Calculated properties

bare W(110) surface, reaction [C6H5N]H* + AlEt3 → [C6H5N]AlEt2* + C2H6 (AlEt3 = triethylaluminium) at a full inhibitor layer of aniline (bound by aniline → C6H6N* + ½ H2; 2.7 per nm²), A = 1.48 nm², P = 10 Pa; transition-state theory on r2SCAN+rVV10 (remark: not checked against measurements; with estimated vibrations); log10 of the net rate per site in s⁻¹, ignoring competing reactions (150 °C): -0.2; log10 of the net rate per site in s⁻¹, ignoring competing reactions (250 °C): 0.3; log10 of the net rate per site in s⁻¹, ignoring competing reactions (350 °C): -0.3
bare Ru(0001) surface, reaction HfCp2Me2 → Hf(C5H5)Me2* + C5H5* (HfCp2Me2 = bis(cyclopentadienyl)dimethylhafnium) at a full inhibitor layer of acetic acid (bound by AcOH → C2H3O2* + ½ H2; 7.6 per nm²), A = 1.57 nm², P = 10 Pa; transition-state theory on rev-vdW-DF2//r2SCAN+rVV10 (remark: not checked against measurements; a structure isn't fully relaxed; a surface atom is drawn up, over an unknown barrier; from a constrained structure, not a true saddle; the final products' energy is unknown; the inhibitors move aside, over an unknown barrier; the top may be a constrained point on the way into the layer; with estimated vibrations); log10 of the net rate per site in s⁻¹, ignoring competing reactions (150 °C): -77.0; log10 of the net rate per site in s⁻¹, ignoring competing reactions (250 °C): -62.9; log10 of the net rate per site in s⁻¹, ignoring competing reactions (350 °C): -53.4
Si0.5Ge0.5(100)-(2×1):H (1 H per dimer atom), reaction Ge-H* + MoCl5 → Ge-MoCl4* + HCl, A = 1.22 nm², P = 10 Pa; transition-state theory on rev-vdW-DF2//r2SCAN+rVV10 (remark: this method missed its lab check on sticking probabilities; one random arrangement of the alloy); log10 of the net rate per site in s⁻¹, ignoring competing reactions (150 °C): 2.4; log10 of the net rate per site in s⁻¹, ignoring competing reactions (250 °C): 1.8; log10 of the net rate per site in s⁻¹, ignoring competing reactions (350 °C): 1.5; log10 of the net rate per site in s⁻¹, ignoring competing reactions (450 °C): 1.3
amorphous TiO2 (4.1 OH/nm²) after O-H* + RuCp2 → O-Ru(C5H5)* + CpH, reaction Ru(C5H5)* + H2 → RuH(C5H5)* + H* (with that H on an atom that held the fragment), A = 1.46 nm², P = 10 Pa; transition-state theory on rev-vdW-DF2//r2SCAN+rVV10 (remark: not checked against measurements; a lower path may exist; includes a rearrangement of the surface; one patch of a glass that a learned potential made; the path runs on past a lower product; the product can fall back, so it assumes a further step that takes 1 s); log10 of the net rate per site in s⁻¹, ignoring competing reactions (150 °C): -15.4; log10 of the net rate per site in s⁻¹, ignoring competing reactions (250 °C): -14.5; log10 of the net rate per site in s⁻¹, ignoring competing reactions (350 °C): -13.9; log10 of the net rate per site in s⁻¹, ignoring competing reactions (450 °C): -13.5
amorphous HfO2 with 6.7 OH/nm², reaction Hf(NMe2)4 → HfC8H24N4(H)* (in which the surface's O-H bond parts, with what it took from the surface in brackets; Hf(NMe2)4 = tetrakis(dimethylamido)hafnium) at a full inhibitor layer of 1-octanethiol (bound by OctSH + OH* → C8H17S* + H2O; 4.2 per nm²), less one molecule per cell,, A = 1.19 nm², P = 10 Pa; transition-state theory on rev-vdW-DF2//r2SCAN+rVV10 (remark: not checked against measurements; from a constrained structure, not a true saddle; one patch of a glass that a learned potential made; the product can fall back, so it assumes a further step that takes 1 s; the top may be a constrained point on the way into the layer; with estimated vibrations); log10 of the net rate per site in s⁻¹, ignoring competing reactions (150 °C): -8.5; log10 of the net rate per site in s⁻¹, ignoring competing reactions (250 °C): -9.9; log10 of the net rate per site in s⁻¹, ignoring competing reactions (350 °C): -11.6
bare TiN(100) slab, reaction MoCl5 → MoCl4* + Cl* at a full inhibitor layer of p-toluidine (bound by toluidine → C7H8N* + ½ H2; 5.6 per nm²), less one molecule per cell,, A = 1.78 nm², P = 10 Pa; transition-state theory on r2SCAN+rVV10 (remark: not checked against measurements; each molecule is taken to wait as the bound ion; from a constrained structure, not a true saddle; the adsorbed precursor is ionized, so this holds only at about one per cell; the product can fall back, so it assumes a further step that takes 1 s; the top may be a constrained point on the way into the layer; with estimated vibrations); log10 of the net rate per site in s⁻¹, ignoring competing reactions (250 °C): -14.6; log10 of the net rate per site in s⁻¹, ignoring competing reactions (400 °C): -14.4; log10 of the net rate per site in s⁻¹, ignoring competing reactions (550 °C): -14.5
hydroxylated (0001) surface of wurtzite ZnO with 5.6 bridging OH groups per nm², reaction HfCl4 → HfCl3* + Cl* at a full inhibitor layer of butanethiol (bound by BuSH + OH* → C4H9S* + H2O; 5.5 per nm²), less one molecule per cell,, A = 1.44 nm², P = 10 Pa; transition-state theory on HSE06-D3(BJ)//r2SCAN+rVV10 (remark: not checked against measurements; from a constrained structure, not a true saddle; in the adsorbed product the ligand only bridges to the surface; other bonds change too; the polar slab has an unscreened field; the top may be a constrained point on the way into the layer; the top of the way in, as none of the reaction's own was located; with estimated vibrations); log10 of the net rate per site in s⁻¹, ignoring competing reactions (150 °C): -2.8; log10 of the net rate per site in s⁻¹, ignoring competing reactions (250 °C): -2.5; log10 of the net rate per site in s⁻¹, ignoring competing reactions (350 °C): -2.2
amorphous SiO2 bearing 4.1 fluorine atoms per square nanometer, reaction RuCp2 → Ru(C5H5)* + C5H5* (opening one of the surface's Si-O bonds; RuCp2 = bis(cyclopentadienyl)ruthenium), A = 1.45 nm², P = 10 Pa; transition-state theory on r2SCAN+rVV10 (remark: this method missed its lab check on sticking probabilities; one patch of a glass that a learned potential made; the product can fall back, so it assumes a further step that takes 1 s; the slab has a lower form); log10 of the net rate per site in s⁻¹, ignoring competing reactions (150 °C): -44.6; log10 of the net rate per site in s⁻¹, ignoring competing reactions (250 °C): -38.4; log10 of the net rate per site in s⁻¹, ignoring competing reactions (350 °C): -34.1; log10 of the net rate per site in s⁻¹, ignoring competing reactions (450 °C): -31.0